Calculated properties

* BHF₂* → BHF* + F* on Ru(0001): harmonic transition-state theory on rev-vdW-DF2 (remark: this method missed its lab check on barriers; a reactant or product has no intact minimum) log10(kf/s⁻¹) at 200 °C 5.5, log10(kf/s⁻¹) at 300 °C 6.7, log10(kf/s⁻¹) at 400 °C 7.6, log10 of the reactive uptake coefficient per gas-surface collision at T = 300 °C -0.7
* bare (101)-oriented anatase TiO₂ substrate, ordered monolayer of the phosphonic acid C11H25O4P (R-PO(OH)2 → RPO3H* + H*, R = 11-hydroxyundecyl, H* on a surface anion), molecules packed at 3.45 per nm², 2 to a cell: rev-vdW-DF2 (remark: not checked against measurements) monolayer formation energy per molecule from the uncoated substrate and the vapor (negative values favorable) -3.06 eV, areal reaction energy ΔE/A (uncoated surface and gas as reference, ΔE < 0 favorable) -10.5 eV/nm²
* Cu (copper) (No. 225), free-standing (111) slab, 1.24 nm thick,, 6 atomic layers thick, top surface covered by an ordered fluorine overlayer at 9 atoms nm⁻²: r2SCAN perpendicular offset Δz of F above the highest-lying atom of the film 1.33 Å, d_min(F_ads–Cu) 1.95 Å
* dissociation of gaseous Sc(SH)₂ into Sc(SH) and SH: B2GP-PLYP-D3(BJ)//ωB97X-D3(BJ) (remark: not checked against measurements; a ground state's spin is unsure) bond dissociation energy D_0 3.84 eV
* reduced-density amorphous InGaZnO₄ (ρ = 5.53 g cm⁻³), In atom (with a share of the trapped electrons; neighbours O at 2.16, 2.18, 2.18 and 2.34 Å; nearest metal Zn at 2.57 Å; 2.91 Å from the defect) at interstitial H (charge -1; as a hydroxyl; nearest metals Ga at 2.4 Å, Zn at 2.5 Å, Ga at 2.7 Å, In at 2.9 Å and Zn at 3.0 Å): LAK ΔSCF on r2SCAN geometries (remark: not checked against measurements; a learned potential made the glass; metals trap two of the electrons, and in HSE06 such forms are almost never as stable as charge +1; includes a lasting rearrangement of the glass; without the cell's charged background, about 0.2 eV higher per unit of positive charge) In 3d core-level shift (CLS) from the mean In binding energy in the pristine film -0.75 eV
* vacant S site in free-standing monolayer 1T-PtS₂: dielectric-dependent range-separated hybrid r2SCAN (remark: the defect holds the carrier little better than the perfect sheet does; such values missed their lab check) double acceptor level (-/2-) above Ev 3.31 eV, double acceptor level (-/2-) below Ec -0.15 eV, defect level ε(-1/-2) with respect to the vacuum level -3.95 eV
* MoN (molybdenum mononitride) (No. 62), interstitial hydrogen diffusion, at the highest saddle for diffusion within the (100) plane, H next to 1 N, host N displaced off the lattice sites: r2SCAN Bader charge on H 0.20 e, H Bader volume 1.7 Å3
* β-Si3N4(0001) with 6.0 NH2 and 6.0 NH per nm², surface N atom (bonded to 2 H and Si, and to Hf of the adsorbate; donating an H bond to N; 0.1 Å below the adsorbate-free surface's top heavy atom; one of 3 alike) beside the adsorbed product of the step Hf-N-H* + TaCl5 → Hf-N-TaCl4* + HCl (earlier: HfCl4 binds at N-H and loses Cl as HCl, then NH3 replaces the grafted group's Cl with NH2, releasing HCl (three times)), coverage 0.67 per nm²: r2SCAN+rVV10 (remark: the product may have lower forms) shortest N–H bond 1.02 Å, largest bonded N–H distance 1.03 Å, length of the N–Si bond 1.78 Å, interatomic distance of the N-Hf bond (substrate to adsorbate) 2.26 Å, r(H···N) as hydrogen-bond donor 1.96 Å